Crystal	Symmetry	System	Functional	Remark	Result
Ru	P63/mmc	randomly placed Ni atoms on Ru sites, 12.0 per 100 lattice sites, atoms at rest, averaged over directions	LDA + Kubo-Greenwood on PBEsol geometries	-	residual resistivity 28.4 μΩ cm; residual resistivity per defect concentration 2.4 μΩ cm per % of sites
hydroxylated (101) face of α-cristobalite SiO2 with 4.9 OH nm⁻² present as single silanols	-	band of the Si-O stretch of OH bonded to Si (mixed with the motion of the slab's own bonds; 3 modes per cell) at the reacting site after the step Al-O-H* + HfCl4 → Al-O-HfCl3* + HCl (earlier: AlMe3 monomer binds at O-H and loses Me as CH4, then H2O replaces the grafted group's Me with OH, releasing CH4 (twice)), lateral cell size 1.6 nm²	rev-vdW-DF2	the product may have lower forms	mean length of the stretching bonds 1.635 Å
bare p(2x2) Si(100) slab with buckled Si–Si dimers	-	band of the Si-Cl stretch of Cl bonded to Si (one mode per cell) at the reacting site after the step SiMe3Cl → SiMe3* + Cl*, lateral cell size 1.2 nm²	rev-vdW-DF2	the product may have lower forms	harmonic wavenumber 487 cm-1
palladium silicide	#189	Mo_Si center, most favorable crystallographically distinct site	RPBE on r2SCAN geometries	not checked against measurements	solution energy (against bulk Mo and bulk Si) 3.27 eV
the aqueous cleavage of the Si-C bond of Si(OH)3-C2H5 (a cluster model of a low-k film, as made or after a plasma) by HF2⁻	-	3 further explicit waters, etchant at 1 mol/L, an alternative to the lowest path found, dissociative path	r2SCAN-D4/SMD//B3LYP-D4	this method missed its lab check; rough, as a constrained structure stands in for a saddle	Gibbs energy barrier at 25 °C (largest rise from the reactants or any minimum reached first) 158.8 kJ/mol
the aqueous oxidation of the Ge-Si bond of Ge(GeH3)(SiH3)(OH)-SiH3 (a cluster model of SiGe) by peracetic acid	-	3 further explicit waters, etchant at 1 mol/L, multistep oxidation	LC-ωPBE-D3(BJ)/SMD//B3LYP-D4	this method missed its lab check; the vibrations don't confirm a saddle	Gibbs energy of the first transition state relative to the separated reactants (Si-O forms, 25 °C) 75.9 kJ/mol
m-zirconium dioxide	-	nearest-neighbor Ga_Zr–N_O pair, charge +1, spin 1/2, on the O site with 3 Zr at a mean 2.09 Å, about C1 symmetry, nucleus: Zr with 6 O at 2.03 to 2.30 Å and 1 N at 2.23 Å, 2.23 Å from the atom with the most spin	r2SCAN on HSE06 geometries	this charge is never the stable one	quadrupole coupling eQVzz/h of ⁹¹Zr -51.9 MHz; net spin on the atom (in its Voronoi cell) -0.012 electrons
InGaZnO4	P2/m	Tc dopant on a Ga site, Ga and Zn ordered in rows, charge +1, spin 3/2, about Cs symmetry, nucleus: Ga with 4 O at 1.88 to 1.91 Å, 3.2 Å from the atom with the most spin	PBEsol on HSE06 geometries	the isotropic part lacks core polarization	isotropic ⁶⁹Ga hyperfine coupling a 51.8 MHz; axial ⁶⁹Ga hyperfine coupling b (A∥ = a + 2b) 1.64 MHz
Al(CH3)2Cl* → Al(CH3)Cl* + CH3* on the (111) face of Al3Sc, Al/Sc-terminated, with 7.7 Br nm⁻² preadsorbed	-	simulation cell of 1.16 nm² in the surface plane	rev-vdW-DF2	this method missed its lab check on clean surfaces' barriers; it binds differently on the clean surface	energy of the transition state less that on the clean surface, both relative to the gas 2.31 eV
wurtzite AlN	P63mc	B on Al's site next to a vacancy of Al, charge -1, spin 1, about C1 symmetry, nucleus: Al with 4 N at 1.87 to 1.93 Å, 4.55 Å from the atom with the most spin	PBEsol on HSE06 geometries	-	quadrupole coupling eQVzz/h of ²⁷Al 5.94 MHz; net spin on the atom (in its Voronoi cell) -0.001 electrons
divanadium nitride	#162	Zr diffusion by exchange with a vacancy, on the V sublattice, in a pair with one V vacancy	r2SCAN	this method missed its lab check	activation energy of diffusion at a fixed vacancy concentration 2.31 eV
isolated Ru(ads) at step B (triangular microfacet) of Au(111)	-	-	transition-state theory on RPBE with r2SCAN+rVV10's prefactor	the same calculation in r2SCAN+rVV10 missed its lab check on barriers; a lower site may have been missed; the adatom is metastable, as it's lower once it enters or rearranges the surface; only a scale, as the barrier is under 3 kT	rate per path of hopping on the terrace (400 °C) 1.8e+11 s⁻¹
ZnMgSe2	#115	Cl_i center, atomically ordered alloy	r2SCAN+rVV10	-	distance from the Cl atom to its nearest neighbour, Zn (charge 0) 2.42 Å
OH-terminated amorphous Ta2O5 (4.7 OH nm⁻²)	-	N atom (in C8H19N2Ta; bonded to C and Ta) of the adsorbed product of the step O-H* + O-Ta(NtBu)(NEt2)2* → (O)2Ta(NtBu)(NEt2)* + HNEt2 (earlier: Ta(NtBu)(NEt2)3 binds at O-H and loses NEt2 as HNEt2), θ = 0.79 nm⁻²	r2SCAN+rVV10	one small patch, and a learned potential made the glass; the surface is metastable, as it has a lower form; the product may have lower forms	bond length N-C 1.44 Å; bond length N-Ta 1.76 Å; height above the adsorbate-free surface's top heavy atom 0.7 Å
OH-terminated m-HfO2(-111) (terminal OH: 2.3 nm⁻², bridging OH: 2.3 nm⁻²)	-	N atom (in C8H24N4Ta; bonded to 2 C and Ta, and to Hf of the surface) of the adsorbed product of the step O-H* + Ta(NMe2)5 → O-Ta(NMe2)4* + HNMe2, θ = 0.76 nm⁻²	r2SCAN on r2SCAN+rVV10 geometries	the product may have lower forms	Bader charge of N (ground state) -1.28 e; Bader charge of N (with the core hole, counting its charge) -1.20 e; adsorbate's gain of Bader electrons with the core hole (which overstates the charge transfer) 0.20
reaction Ir(C2H4)2(Cp)* → Ir(cyclo[CCHCHCHCH])(C2H4)2* + H* on Ir(111) precovered with 5.6 NH per nm²	-	simulation cell of 1.61 nm² in the surface plane	harmonic transition-state theory on rev-vdW-DF2	this method missed its lab check on clean surfaces' barriers; the layer rearranges into a lower form than its reference; counts from the reactant's rearranged layer; the search may have missed a lower arrangement of the layer; may be too fast, as any rise to the separated fragments isn't counted	log10 of the forward rate constant in s⁻¹ (200 °C) 7.0; log10 of the forward rate constant in s⁻¹ (300 °C) 8.0; log10 of the forward rate constant in s⁻¹ (400 °C) 8.6
near-interface Ga vacancy in a pseudomorphic Al0.25Ga0.75N/GaN(0001) heterostructure	-	Al0.25Ga0.75N side, 4.2 Å from interface 1, adjacent GaN (0001) with Ga polarity, 4 N bonded site	TASK	one site in one model; the same calculation in HSE06 missed its lab check	transition level above valence band of GaN (0/-1) 0.88 eV; transition level above valence band of GaN (-1/-2) 1.27 eV; transition level above valence band of GaN (-2/-3) 1.68 eV
In-Ga-Zn oxide (amorphous, 3:2:1 metal atomic ratio)	-	O atom (bonded to 2 In and 1 Ga; 3.08 Å from the defect) at an O vacancy holding one H (charge +1; as H on metal; the missing O was bonded to 1 In, 1 Ga and 1 Zn; nearest metals Ga at 1.7 Å, In at 2.0 Å, Zn at 3.2 Å, Ga at 3.2 Å and In at 3.7 Å)	r2SCAN	such values missed their lab check; a learned potential made the glass; includes a lasting rearrangement of the glass	quadrupole coupling C_Q of ¹⁷O 3.56 MHz; field-gradient asymmetry η 0.68
the second intermediate in the aqueous cleavage of the Si-Si bond of SiHF-Si on an edge of a ten-atom cage cut from silicon and capped with H, as on a (100) face (a cluster model of silicon) by OH⁻ with N(CH3)4⁺	-	3 further explicit waters, etchant at 1 mol/L, its parts already together, associative path; at this point: with the bond broken and a new group on the center	B3LYP-D4/C-PCM	-	Si-Si distance (bond to the leaving group) 4.231 Å; Si-O distance (new bond) 1.642 Å; angle between the new bond and the bond to the leaving group 41 degrees
gaseous GaF2	-	name: gallium difluoride	binary-encounter-Bethe (BEB) theory on G0W0 levels//ωB97X-D3(BJ)	not checked against measurements	electron energy at the peak of the ionization cross section 112 eV
dissociation of adsorbed HCHO into adsorbed HCO and H on Mo(110) with 2.3 preadsorbed Cp ligands per nm²	-	simulation cell of 1.75 nm² in the surface plane	harmonic transition-state theory on optB88-vdW//rev-vdW-DF2	the same calculation in rev-vdW-DF2 missed its lab check on clean surfaces' barriers; any barrier to entering the layer is left out	log10 of the reaction probability per collision from the gas (300 °C, if the layer doesn't block it) 0.0
amorphous InGaO_x (In/Ga = 1/2)	-	O atom (neighbours Ga at 1.90 Å (which has 3 O), Ga at 1.91 Å (5 O), In at 2.14 Å (6 O); 2.98 Å from the defect) at an O vacancy holding one H (charge -1; as H on metal; the missing O was bonded to 3 Ga; nearest metals Ga at 1.9 Å, Ga at 2.2 Å, Ga at 2.5 Å, Ga at 2.5 Å and Ga at 2.9 Å)	r2SCAN ΔSCF	not checked against measurements; a learned potential made the glass; metals trap two of the electrons, and in HSE06 such forms are almost never as stable as charge +1; includes a lasting rearrangement of the glass; without the cell's charged background, about 0.2 eV higher per unit of positive charge	core-level O 1s binding-energy shift (relative to its element's mean in the defect-free film) -0.41 eV
zinc-blende gallium(III) arsenide	#216	nearest-neighbor S_As–v_As pair, net magnetization 1 μB (q = +1), 0 μB (q = 0)	r2SCAN	one charge is never the lowest (negative U); one vibration describes it poorly; such values missed their lab check	effective phonon energy (charge +1, along the +1/0 configuration coordinate) 8 meV; Huang Rhys factor (charge 0, from the geometry of charge +1) 31; effective phonon energy (charge 0, along the +1/0 configuration coordinate) 9 meV; emission width at 0 K (electron capture at charge +1) 0.07 eV
(Ca, Sn) co-doped layered hexagonal GaN with 4.17% Ca and 4.17% Sn on the cation sites, layers held flat	-	0 GPa, Ga44Ca2Sn2N48 quasirandom supercell, single configuration	HSE06 on r2SCAN+rVV10 geometries	not checked against measurements	highest filled level relative to the wurtzite phase's (aligned at the anions) 0.48 eV; lowest empty level relative to the wurtzite phase's (aligned at the anions) 0.00 eV